CaTe3O8 [C2/c] was studied in r2SCAN with HSE06 band edges, where its Fermi-level limit for hole doping measured upward from the top of the valence band equals 0.92 eV.
Within r2SCAN with HSE06 band edges, CuScHfSe4 [Imma] is found to have a Fermi-level limit for hole doping measured upward from the top of the valence band of 0.11 eV and an n-type pinning energy below the conduction band minimum of 0.10 eV.
Ga7AlO12 [#2] was studied in r2SCAN with HSE06 band edges, where its Fermi-level limit for hole doping measured upward from the top of the valence band equals 0.89 eV and its n-type pinning energy below the conduction band minimum equals -0.51 eV.
Within r2SCAN with HSE06 band edges, Ba2NdSbO6 [#148] is found to have a Fermi-level limit for hole doping measured upward from the top of the valence band of 1.01 eV and an n-type pinning energy below the conduction band minimum of 1.60 eV.
HgCdS2 [#31] was studied in r2SCAN+rVV10 with HSE06 band edges, where its Fermi-level limit for hole doping measured upward from the top of the valence band equals -0.12 eV and its n-type pinning energy below the conduction band minimum equals -0.60 eV.
Ag2GaAlTe4 [I-4] was studied in r2SCAN+rVV10 with HSE06 band edges, where its Fermi-level limit for hole doping measured upward from the top of the valence band equals -0.24 eV and its n-type pinning energy below the conduction band minimum equals 0.79 eV.
Within r2SCAN+rVV10 with HSE06 band edges, GeS2 [#137] (remark: only lower bounds) is found to have a Fermi-level limit for hole doping measured upward from the top of the valence band of -0.67 eV and an n-type pinning energy below the conduction band minimum of -0.41 eV.
Within r2SCAN with HSE06 band edges, Sr3WN4 [#31] is found to have a Fermi-level limit for hole doping measured upward from the top of the valence band of 0.38 eV and an n-type pinning energy below the conduction band minimum of -0.40 eV.
Within r2SCAN+rVV10 with HSE06 band edges, GeSi2As3 [#12] is found to have a Fermi-level limit for hole doping measured upward from the top of the valence band of -0.45 eV and an n-type pinning energy below the conduction band minimum of 0.02 eV.
BaAl2(P2O7)2 [#2] was studied in r2SCAN with HSE06 band edges (remark: only lower bounds), where its Fermi-level limit for hole doping measured upward from the top of the valence band equals 1.27 eV and its n-type pinning energy below the conduction band minimum equals 2.60 eV.
Within r2SCAN+rVV10 with HSE06 band edges, MgCd4Te5 [R3m] is found to have a Fermi-level limit for hole doping measured upward from the top of the valence band of -0.07 eV and an n-type pinning energy below the conduction band minimum of -0.17 eV.
Cu4Zr7S16 [R3m] was studied in r2SCAN with HSE06 band edges (remark: only lower bounds), where its Fermi-level limit for hole doping measured upward from the top of the valence band equals 1.03 eV and its n-type pinning energy below the conduction band minimum equals -0.34 eV.
Within r2SCAN with HSE06 band edges, AgCuS [Pnma] (remark: only lower bounds) is found to have a Fermi-level limit for hole doping measured upward from the top of the valence band of -0.22 eV and an n-type pinning energy below the conduction band minimum of 0.54 eV.
Within r2SCAN with HSE06 band edges, RhSnS [#14] (remark: only lower bounds) is found to have a Fermi-level limit for hole doping measured upward from the top of the valence band of -0.33 eV and an n-type pinning energy below the conduction band minimum of -0.81 eV.
Within r2SCAN with HSE06 band edges, Ag2PSe3 [P212121] is found to have a Fermi-level limit for hole doping measured upward from the top of the valence band of -0.25 eV.
Ga2Si2O7 [#14] was studied in r2SCAN with HSE06 band edges (remark: only lower bounds), where its Fermi-level limit for hole doping measured upward from the top of the valence band equals 1.33 eV and its n-type pinning energy below the conduction band minimum equals 0.46 eV.
Within r2SCAN+rVV10 with HSE06 band edges, SrZn2Sb2 [#164] is found to have a Fermi-level limit for hole doping measured upward from the top of the valence band of -1.07 eV and an n-type pinning energy below the conduction band minimum of -0.19 eV.
MgAl2O4 [#63] was studied in r2SCAN with HSE06 band edges, where its Fermi-level limit for hole doping measured upward from the top of the valence band equals 0.98 eV and its n-type pinning energy below the conduction band minimum equals 2.22 eV.
Within r2SCAN with HSE06 band edges, Ba10Bi7Sb3O30 [#2] (remark: only lower bounds) is found to have a Fermi-level limit for hole doping measured upward from the top of the valence band of 0.11 eV and an n-type pinning energy below the conduction band minimum of 0.39 eV.
Within r2SCAN with HSE06 band edges, BaTi2O5 [#62] (remark: only lower bounds) is found to have a Fermi-level limit for hole doping measured upward from the top of the valence band of 1.53 eV and an n-type pinning energy below the conduction band minimum of -0.27 eV.
Within r2SCAN with HSE06 band edges, Li2HfO3 [#15] is found to have a Fermi-level limit for hole doping measured upward from the top of the valence band of 1.68 eV and an n-type pinning energy below the conduction band minimum of 0.59 eV.
Within r2SCAN+rVV10 with HSE06 band edges, Cu2BeSiTe4 [I-42m] is found to have a Fermi-level limit for hole doping measured upward from the top of the valence band of -0.24 eV and an n-type pinning energy below the conduction band minimum of 0.70 eV.
Within r2SCAN with HSE06 band edges, MgSb2O4 [#135] is found to have a Fermi-level limit for hole doping measured upward from the top of the valence band of 1.02 eV and an n-type pinning energy below the conduction band minimum of 0.10 eV.
fluoborite (Mg3(BO3)F3) was studied in r2SCAN with HSE06 band edges (remark: only lower bounds), where its Fermi-level limit for hole doping measured upward from the top of the valence band equals 1.52 eV.